First-principles data

Within LDA (VWN), verbeekite (PdSe2) is found to have an electronic density of states near the Fermi level (within about 0.2 eV) of 0.177 states/eV per atom.
Within optB88-vdW, Nb2BiN6 in C2/m is found to have an electronic density of states near the Fermi level (within about 0.2 eV) of 0.907 states/eV per atom.
Hf2MnIr2NiAl2 in P-4m2 was studied in PBEsol, where its electronic density of states near the Fermi level (within about 0.2 eV) equals 0.512 states/eV per atom, its polycrystalline shear modulus in the Voigt-Reuss-Hill approximation equals 83.82 GPa, its VRH Young's modulus equals 221.7 GPa, its elastic stiffness coefficient c11 equals 334.2 GPa, its elastic stiffness coefficient c12 equals 122.6 GPa and its elastic stiffness coefficient c13 equals 167.4 GPa.
Within MS1, BaPdSb in #194 is found to have an electronic density of states near the Fermi level (within about 0.2 eV) of 0.821 states/eV per atom.